Calculated properties

- amorphous SiO₂ with 4.1×10¹⁴ OH/cm², H2 adsorbed on a full inhibitor layer of ethanol (bound by EtOH + OH* → C2H5O* + H2O; 3.4 per nm²), 1.45 nm² supercell: ωB97M-V//r²SCAN+rVV10 (remark: r2SCAN+rVV10 missed its lab check on layers' densities and losses; one patch of a glass that a learned potential made; the slab has a lower form) molecular adsorption energy (negative if bound) -0.12 eV